Computed values

1. m-HfO2, Ca at the Hf position neighboring Sr at the Hf position (Ca_{Hf}–Sr_{Hf}): r2SCAN (remark: the host may rearrange around Ca_Hf–Sr_Hf(-2); the host may rearrange around Ca_Hf(0)) binding energy Eb (Ca_{Hf}^× + Sr_{Hf}′′ -> (Ca_{Hf}-Sr_{Hf})′′, energy released on pairing) 1.18 eV
2. hexagonal La2O3 (#164), Al at the La position neighboring Zr at the La position (Al_{La}–Zr_{La}): HSE06 binding energy Eb (EF at midgap, energy released on pairing) 0.32 eV, binding energy Eb (EF at the CBM, energy released on pairing) 0.08 eV
3. 4H-SiC (#186), C-on-Si antisite defect neighboring an interstitial H atom (C_{Si}–H_{i}): HSE06 binding energy Eb (C_{Si}^× + H_{i}^• -> (C_{Si}-H_{i})^•, energy released on pairing) 1.47 eV, binding energy Eb (C_{Si}^× + H_{i}^× -> (C_{Si}-H_{i})^×, energy released on pairing) 2.31 eV, binding energy Eb (C_{Si}^× + H_{i}′ -> (C_{Si}-H_{i})′, energy released on pairing) 0.89 eV
4. alpha-Al2O3 (#167), Cl at the O position neighboring N at the O position (Cl_{O}–N_{O}): HSE06 (remark: Cl_O–N_O(+4) may not be converged; the host may rearrange around Cl_O–N_O(+4)) binding energy Eb (Cl_{O}^• + N_{O}^••• -> (Cl_{O}-N_{O})^••••, energy released on pairing) -0.47 eV
5. beta-Ga2O3, F at the O position neighboring Zn at the Ga position (F_{O}–Zn_{Ga}): r2SCAN binding energy Eb (F_{O}^• + Zn_{Ga}^× -> (F_{O}-Zn_{Ga})^•, energy released on pairing) 0.45 eV, binding energy Eb (F_{O}^• + Zn_{Ga}′ -> (F_{O}-Zn_{Ga})^×, energy released on pairing) 0.89 eV
6. ordered Hf0.5Zr0.5O2 (#7), Hf-site vacancy neighboring an interstitial H atom (V_{Hf}–H_{i}), ordered mixed crystal: r2SCAN (remark: the host may rearrange around v_Hf–H_i(0); the host may rearrange around v_Hf(-1); v_Hf can rearrange into a lower defect) binding energy Eb (V_{Hf}′ + H_{i}^• -> (V_{Hf}-H_{i})^×, energy released on pairing) 1.43 eV
7. CuAu-type In0.5Ga0.5As, C at the As position neighboring an interstitial H atom (C_{As}–H_{i}), ordered mixed crystal: HSE06 binding energy Eb (C_{As}′ + H_{i}^• -> (C_{As}-H_{i})^×, energy released on pairing) 1.48 eV
8. AlN, Li at the Al position neighboring O at the N position (Li_{Al}–O_{N}): HSE06 binding energy Eb (EF at the VBM, energy released on pairing) 0.49 eV, binding energy Eb (EF at midgap, energy released on pairing) 2.12 eV, binding energy Eb (EF at the CBM, energy released on pairing) 1.20 eV, binding energy Eb (neutral pair from neutral constituents, energy released on pairing) 5.75 eV
9. Si, substitutional C neighboring an interstitial Li atom (C_{Si}–Li_{i}): HSE06 binding energy Eb (EF at the VBM, energy released on pairing) -0.19 eV, binding energy Eb (EF at midgap, energy released on pairing) -0.19 eV, binding energy Eb (EF at the CBM, energy released on pairing) -0.19 eV, binding energy Eb (neutral pair from neutral constituents, energy released on pairing) -0.19 eV
10. h-BN (#194), N-on-B antisite defect neighboring an interstitial H atom (N_{B}–H_{i}): HSE06 (remark: N_B(+2) may not be converged) binding energy Eb (EF at the VBM, energy released on pairing) -0.81 eV
11. HfSiO4 (#141), Si-on-Hf antisite defect neighboring an interstitial H atom (Si_{Hf}–H_{i}): r2SCAN (remark: some electrons of Si_Hf–H_i(-3) may be the host's own) binding energy Eb (Si_{Hf}′′ + H_{i}′ -> (Si_{Hf}-H_{i})′′′, energy released on pairing) -0.11 eV
12. InP, Sn at the In position neighboring an In-site vacancy (Sn_{In}–V_{In}): HSE06 (remark: Sn_In–v_In can rearrange into a lower defect; v_In can rearrange into a lower defect) binding energy Eb (Sn_{In}^• + V_{In}′′ -> (Sn_{In}-V_{In})′, energy released on pairing) 0.67 eV, binding energy Eb (Sn_{In}^• + V_{In}′′′ -> (Sn_{In}-V_{In})′′, energy released on pairing) 0.92 eV
13. ZnO, Ag at the Zn position neighboring Mg at the Zn position (Ag_{Zn}–Mg_{Zn}): HSE06 binding energy Eb (Ag_{Zn}^• + Mg_{Zn}^× -> (Ag_{Zn}-Mg_{Zn})^•, energy released on pairing) 0.01 eV, binding energy Eb (Ag_{Zn}^× + Mg_{Zn}^× -> (Ag_{Zn}-Mg_{Zn})^×, energy released on pairing) 0.01 eV, binding energy Eb (Ag_{Zn}′ + Mg_{Zn}^× -> (Ag_{Zn}-Mg_{Zn})′, energy released on pairing) 0.03 eV
14. rutile TiO2 (P42/mnm), vacancy of O next to interstitial H: HSE06 (remark: sensitive to the host's soft mode; the atom fills the vacancy) binding energy Eb (V_{O}^• + H_{i}^× -> (V_{O}-H_{i})^•, energy released on pairing) 0.81 eV, binding energy Eb (V_{O}^× + H_{i}^× -> (V_{O}-H_{i})^×, energy released on pairing) 0.80 eV
15. GaAs, As-on-Ga antisite defect neighboring Mg at the Ga position (As_{Ga}–Mg_{Ga}): r2SCAN binding energy Eb (As_{Ga}^•• + Mg_{Ga}′ -> (As_{Ga}-Mg_{Ga})^•, energy released on pairing) 0.54 eV, binding energy Eb (As_{Ga}^• + Mg_{Ga}′ -> (As_{Ga}-Mg_{Ga})^×, energy released on pairing) 0.30 eV, binding energy Eb (As_{Ga}^× + Mg_{Ga}′ -> (As_{Ga}-Mg_{Ga})′, energy released on pairing) 0.06 eV
16. ZnSe, Se-site vacancy neighboring a Se-site vacancy (V_{Se}–V_{Se}): HSE06 binding energy Eb (EF at the VBM, energy released on pairing) -1.48 eV, binding energy Eb (EF at midgap, energy released on pairing) 0.06 eV, binding energy Eb (EF at the CBM, energy released on pairing) 0.45 eV, binding energy Eb (neutral pair from neutral constituents, energy released on pairing) 0.45 eV